PBEsol predicts that Cu7Ni [Fm-3m] (-1.6% biaxial strain in the (001) plane) has a D(E) averaged from about 0.2 eV below to about 0.2 eV above EF of 0.325 states/eV per atom, an E_strained − E_unstrained of 3.276 meV/atom and a direction-averaged in-plane stress σip (positive for tension) of -3.009 GPa.

SCAN gives Ag5InSnSb [Pmm2] (+1.5% biaxial strain in the (001) plane) a D(E) averaged from about 0.2 eV below to about 0.2 eV above EF of 0.257 states/eV per atom.

PBE+D3 predicts that As2OTe2 [P4/nmm] (P = 2 GPa) (remark: doubtful) has a D(E) averaged from about 0.2 eV below to about 0.2 eV above EF of 0.140 states/eV per atom.

SCAN predicts that rhombohedral Sb (+1.2% axial strain in the [0001] direction) (remark: doubtful: the k-mesh, or the interpolation on it, may be too coarse) has a D(E) averaged from about 0.2 eV below to about 0.2 eV above EF of 0.077 states/eV per atom.

LDA gives Zr4GeAlC2 [P-6m2] a D(E) averaged from about 0.2 eV below to about 0.2 eV above EF of 0.374 states/eV per atom.

r²SCAN gives ScGe2InTe5 [P3m1] (remark: doubtful) a D(E) averaged from about 0.2 eV below to about 0.2 eV above EF of 0.131 states/eV per atom.

AM05 gives Fe2Co3Pt3 [P-4m2] (+1.6% biaxial strain parallel to (001), zero out-of-plane strain) a D(E) averaged from about 0.2 eV below to about 0.2 eV above EF of 0.856 states/eV per atom, a spin polarization ratio near the Fermi energy of -49.21 %, a maximum atom-resolved spin moment of 2.964 μ_B, an E_strained − E_unstrained of 9.706 meV/atom and a direction-averaged in-plane stress σip (positive for tension) of 7.638 GPa.

PBE predicts that Na2NiGeO4 [P-3m1] has a D(E) averaged from about 0.2 eV below to about 0.2 eV above EF of 0.506 states/eV per atom, a spin polarization ratio near the Fermi energy of 28.93 % and a maximum atom-resolved spin moment of 0.669 μ_B.

PBEsol gives CuCoNi2Al4 [Pmmm] (-1% uniaxial strain along [010]) a D(E) averaged from about 0.2 eV below to about 0.2 eV above EF of 0.463 states/eV per atom, an E_strained − E_unstrained of 0.486 meV/atom and a longitudinal stress in uniaxial tension (+) or compression (−) of -1.126 GPa.

PBE gives beta-NiZn [Pm-3m] (uniaxially strained by -3.6% along [001], zero transverse strain) a D(E) averaged from about 0.2 eV below to about 0.2 eV above EF of 0.535 states/eV per atom and an average vF of 5.109 10⁵ m/s.

r²SCAN predicts that Ru2FePb [Fm-3m] (remark: doubtful) has a D(E) averaged from about 0.2 eV below to about 0.2 eV above EF of 0.469 states/eV per atom and a spin polarization ratio near the Fermi energy of 4.03 %.

PBE+D3(BJ) gives PtMoSe2Te2 [P3m1] a D(E) averaged from about 0.2 eV below to about 0.2 eV above EF of 0.462 states/eV per atom.

rev-vdW-DF2 gives Ge2SbGaTe5 [P3m1] (+0.8% biaxial strain in the (0001) plane) a D(E) averaged from about 0.2 eV below to about 0.2 eV above EF of 0.278 states/eV per atom, an E_strained − E_unstrained of 0.662 meV/atom and a direction-averaged in-plane stress σip (positive for tension) of 0.514 GPa.

LDA predicts that NbMoTiVSi4 [Pmm2] (+2.4% biaxial strain parallel to (010), zero out-of-plane strain) has a D(E) averaged from about 0.2 eV below to about 0.2 eV above EF of 0.578 states/eV per atom, an E_strained − E_unstrained of 17.34 meV/atom and a direction-averaged in-plane stress σip (positive for tension) of 7.617 GPa.

vdW-DF-C09 gives Ag4PdCuSn2 [Pm] (under biaxial strain of -1.5% in the (001) plane) a D(E) averaged from about 0.2 eV below to about 0.2 eV above EF of 0.298 states/eV per atom.

PBEsol predicts that D022 TaAl3 [I4/mmm] has a D(E) averaged from about 0.2 eV below to about 0.2 eV above EF of 0.158 states/eV per atom, an average vF of 3.498 10⁵ m/s, an unscreened plasma energy averaged over polarisation directions of 1.983 eV, a free-carrier plasma energy in the ab plane of 1.935 eV, an intraband plasma frequency ωp (E ∥ c) of 2.076 eV and a ρ0λ averaged over transport directions of 49.70 10⁻¹⁶ Ω m².

LDA predicts that TiMoSi4 [Amm2] (+2% biaxial strain in the (001) plane) has a D(E) averaged from about 0.2 eV below to about 0.2 eV above EF of 0.691 states/eV per atom.

LDA gives Ti3AuC [Pm-3m] (using the Ti3TlC cell parameters) a D(E) averaged from about 0.2 eV below to about 0.2 eV above EF of 0.565 states/eV per atom.

LDA predicts that ZrN [P6_3/mmc] (+1% axial strain in the [0001] direction) has a D(E) averaged from about 0.2 eV below to about 0.2 eV above EF of 0.396 states/eV per atom, an average vF of 4.576 10⁵ m/s, an E_strained − E_unstrained of 2.157 meV/atom and a longitudinal stress in uniaxial tension (+) or compression (−) of 5.198 GPa.

PBEsol gives bcc Ru a D(E) averaged from about 0.2 eV below to about 0.2 eV above EF of 1.780 states/eV per atom.

LDA gives In2SbBi [P4mm] (+1.5% axial strain in the [100] direction) a D(E) averaged from about 0.2 eV below to about 0.2 eV above EF of 0.292 states/eV per atom and an average vF of 6.420 10⁵ m/s.

PBEsol gives fcc Sn a D(E) averaged from about 0.2 eV below to about 0.2 eV above EF of 0.526 states/eV per atom, an average vF of 15.12 10⁵ m/s, a GH of 6.17 GPa, a polycrystalline Young's modulus (Hill) of 17.86 GPa, a C11 of 56.43 GPa and a C12 of 55.62 GPa. Measurements on Sn (I41/amd) find a shear modulus of 19 GPa (single crystal) and a Young's modulus of 55 GPa (298 K).

PBE predicts that InAlGe [P6_3/mmc] (P = 2 GPa) (remark: doubtful) has a D(E) averaged from about 0.2 eV below to about 0.2 eV above EF of 0.412 states/eV per atom.

PBE gives TaTiCrC [P-3m1] (using the TaVCrC cell parameters) a D(E) averaged from about 0.2 eV below to about 0.2 eV above EF of 0.852 states/eV per atom.

LDA predicts that SnGe6C [P3m1] has a D(E) averaged from about 0.2 eV below to about 0.2 eV above EF of 0.165 states/eV per atom.

PW91 gives HfZrTi2N4 [Pmmm] (-0.8% biaxial strain in the (010) plane) a D(E) averaged from about 0.2 eV below to about 0.2 eV above EF of 0.409 states/eV per atom.

PBEsol predicts that PtNi3Cu2Al4 [P3m1] (under biaxial strain of +0.5% in the (10-10) plane) has a D(E) averaged from about 0.2 eV below to about 0.2 eV above EF of 0.515 states/eV per atom, an E_strained − E_unstrained of 0.474 meV/atom and a direction-averaged in-plane stress σip (positive for tension) of 1.178 GPa.

PBEsol gives LuCo3B2 [P6/mmm] (using the LuOs3B2 cell parameters) a D(E) averaged from about 0.2 eV below to about 0.2 eV above EF of 0.583 states/eV per atom, a spin polarization ratio near the Fermi energy of -6.25 % and a maximum atom-resolved spin moment of 0.242 μ_B.

LDA gives Co5Cu3 [Fmm2] (under biaxial strain of -0.5% in the (010) plane) a D(E) averaged from about 0.2 eV below to about 0.2 eV above EF of 1.032 states/eV per atom, a spin polarization ratio near the Fermi energy of -65.14 % and a maximum atom-resolved spin moment of 1.475 μ_B.

PBE gives Ti2ZrMoSi4 [C2/m] a D(E) averaged from about 0.2 eV below to about 0.2 eV above EF of 0.564 states/eV per atom.

PBEsol predicts that Zr2TaNbSi4 [P2/m] has a D(E) averaged from about 0.2 eV below to about 0.2 eV above EF of 0.584 states/eV per atom.

r²SCAN gives W2Mo2Ru3Rh [Pm] (-3.6% uniaxial strain along [100], other dimensions held) a D(E) averaged from about 0.2 eV below to about 0.2 eV above EF of 0.747 states/eV per atom, an E_strained − E_unstrained of 30.96 meV/atom and a longitudinal stress in uniaxial tension (+) or compression (−) of -18.91 GPa.